* tetragonal AuRh2Y3 (space group P4/mmm): r²SCAN mean Y Bader volume 14.9 Å^3, mean Rh Bader volume 26.3 Å^3, mean Au Bader volume 28.7 Å^3
* orthorhombic GaMgFrF6 (space group Imma): r²SCAN mean Fr Bader volume 39.5 Å^3, mean Mg Bader volume 4.5 Å^3, mean Ga Bader volume 6.4 Å^3, mean F Bader volume 14.3 Å^3
* Ti8Bi (space group I4/mmm): r²SCAN mean Ti Bader volume 16.4 Å^3, mean Bi Bader volume 30.4 Å^3
* orthorhombic HgKP3O9 (space group P212121): r²SCAN mean K Bader volume 19.1 Å^3, mean Hg Bader volume 18.2 Å^3, mean P Bader volume 2.9 Å^3, mean O Bader volume 16.3 Å^3
* rhombohedral Pt3Pd6CaSr2 (space group R-3m): r²SCAN mean Sr Bader volume 17.2 Å^3, mean Ca Bader volume 13.8 Å^3, mean Pd Bader volume 19.2 Å^3, mean Pt Bader volume 21.6 Å^3
* cubic HgTh3C (space group Pm-3m): r²SCAN mean Th Bader volume 26.4 Å^3, mean Hg Bader volume 36.4 Å^3, mean C Bader volume 14.8 Å^3
* hexagonal Ga3PdCa2 (space group P63/mmc): r²SCAN mean Ca Bader volume 14.0 Å^3, mean Pd Bader volume 24.1 Å^3, mean Ga Bader volume 21.5 Å^3
* tetragonal MgCa4Sr4 (space group I4/mmm): r²SCAN mean Sr Bader volume 33.5 Å^3, mean Ca Bader volume 51.4 Å^3, mean Mg Bader volume 72.6 Å^3
* orthorhombic SnIn3Y2 (space group Pmm2): r²SCAN mean Y Bader volume 18.7 Å^3, mean In Bader volume 28.2 Å^3, mean Sn Bader volume 30.8 Å^3
* monoclinic Cu2Y2O5 (space group C2/m): r2SCAN+U mean Y Bader volume 12.1 Å^3, mean Cu Bader volume 11.2 Å^3, mean O Bader volume 12.6 Å^3
* trigonal CeCs2Cl6 (space group P-3m1): r2SCAN+rVV10 mean Cs Bader volume 37.0 Å^3, mean Ce Bader volume 17.4 Å^3, mean Cl Bader volume 32.3 Å^3
* hexagonal Al9Rh2La (space group P6/mmm): r²SCAN mean La Bader volume 26.1 Å^3, mean Rh Bader volume 38.5 Å^3, mean Al Bader volume 13.1 Å^3